When larnite (Ca$_{2}$SiO$_{4}$) is calculated with G0W0 with the Bethe-Salpeter equation (from r²SCAN), the theoretical optical gap E$_{opt}$ from G_0W_0 plus the Bethe-Salpeter equation is 7.14 eV, the energy of the lowest-lying direct excitonic state at the G₀W₀+BSE level is 7.14 eV and the theoretical binding energy of the exciton associated with the optical gap is 0.71 eV.
We ran r²SCAN+rVV10 on C4 F12 S2 [P2$_{1}$/c, No. 14] and found that its density ρ is 2.57 g cm⁻³, its decomposition energy (negative if stable) is 297 meV atom⁻¹ and its cohesion energy is 4.05 eV atom⁻¹.
We ran HSE on Bi1 Mg2 O4 [Fd-3m, No. 227] and found that its theoretical energy band gap is 0.74 eV.
We ran r²SCAN on Ba6 O2 Sb3 [I4/mmm, No. 139] and found that its V/N is 36.0 Å^3/atom.
We ran r²SCAN on Ti2FeRu3Rh2B2 [Pbam] and found that its V/N is 12.4 Å^3/atom.
When the (011) surface of Sm2OS2 [P21/c] is calculated with r²SCAN (remark: about 0.8 eV more on a face of like energy; 4f levels left out), the electron affinity (semilocal DFT) is 2.69 eV and the ionization potential (semilocal DFT) is 5.47 eV.
We ran r²SCAN+rVV10 on a (10-12) slab of Ag2 Ba1 S2 [P-3m1, No. 164] and found that its surface formation energy is 0.53 J m-2.
When Ga4 Sb2 Sn1 Te1 [I-42m, No. 121] is calculated with G0W0 from r²SCAN, the theoretical electronic energy gap E$_{g}$ in the G0W0 approximation is 0.73 eV.
When As1 Mg1 P1 Si1 [I2$_{1}$2$_{1}$2$_{1}$, No. 24] (carriers: electrons) is calculated with HSE06 with spin-orbit coupling where it matters, at 300 K, the electron density-of-states effective mass (HSE06) is 0.34 m0.
When Ba3 O9 Se2 [P6$_{3}$/mmc, No. 194] is calculated with r²SCAN, the V/N is 14.1 Å^3/atom.
When LiCN$_{5}$H$_{2}$ [P2$_{1}$/c, No. 14] is calculated with r²SCAN+rVV10, the V/N is 9.2 Å^3/atom.
When Ca32ZrTi7N32 [P1] is calculated with r²SCANh, the magnetic moment per atom is 0.00 μ_B/atom.
We ran GGA-PBEsol on B4 Co3 Fe1 [Pm, No. 6] and found that its density ρ is 7.57 g cm⁻³, its decomposition energy (negative if stable) is 14 meV atom⁻¹ and its electronic density of states at the Fermi level N(E$_{F}$) is 0.47 per eV per atom.
We ran r²SCAN on the (001) surface of Sr3Mg2O5 [Immm] and found that its ionization potential (IP) is 3.60 eV.
We ran HSEsol on Cu8Be15Ga8SnTe32 [P-4] and found that its density ρ is 5.66 g cm⁻³ and its decomposition energy (negative if stable) is 44 meV atom⁻¹.
We ran r²SCAN on Cu2 H6 Na3 [I4/mmm, No. 139] and found that its bulk modulus K is 46 GPa.
We ran r²SCAN on a (211) slab of C15 ZrW$_{2}$ and found that its surface formation energy is 3.26 J m-2.
We ran r²SCAN+U+rVV10 on Bi2 Ni1 O6 [P4$_{2}$/mnm, No. 136] and found that its V/N is 12.5 Å^3/atom.
When Co1 Fe2 Ga1 [F-43m, No. 216] is calculated with r²SCAN, the rigidity modulus is 58 GPa and the elastic modulus is 157 GPa.
We ran r²SCAN0 on CeHf7O16 [Fm-3m] and found that its ΔE$_{f}$ is -3.77 eV atom⁻¹.
When BaPd2Zn3 [P6/mmm] is calculated with r²SCAN, the density ρ is 7.73 g cm⁻³, the decomposition energy (negative if stable) is 44 meV atom⁻¹, the cohesion energy is 2.93 eV atom⁻¹ and the electronic density of states at the Fermi level N(E$_{F}$) is 0.50 per eV per atom.
When ordered PbSe$_{0.5}$S$_{0.5}$ [R-3m, No. 166] is calculated with HSE06 with spin-orbit coupling where it matters, averaged at 300 K, over all directions, the ⟨m$_{h}$*⟩ (HSE06) is 0.09 m0.
When ordered Ga$_{0.2}$Al$_{0.8}$Sb [Imm2, No. 44] is calculated with r²SCAN, the minimum site-exchange energy of two unlike atoms is 0.00 eV.
We ran GGA-PBEsol on YZr2N3 [I4/mmm] and found that its density ρ is 6.93 g cm⁻³, its decomposition energy (negative if stable) is 42 meV atom⁻¹ and its electronic density of states at the Fermi level N(E$_{F}$) is 0.26 per eV per atom.